Calculated properties

compound & system & functional & remark & reaction energy ΔE for passivation with a reservoir of Cl$_{2}$ molecules (Fermi level in the middle of the silicon band gap, negative when exothermic) [eV] & energy of the passivation reaction consuming HCl and liberating 1/2 H$_{2}$, for a Fermi level in the middle of the Si gap (negative values exothermic) [eV] \\
\hline
a Si dangling bond (backed by two O and one Si) with added Cl near the interface of SiO2 on Si(111) & 1.4 Å into the amorphous SiO2 from interface 1 & r2SCAN & one site in one model; the site was built around H, so may be tight; a lower structure may be missing; not checked against measurements & -3.42 & -2.45 \\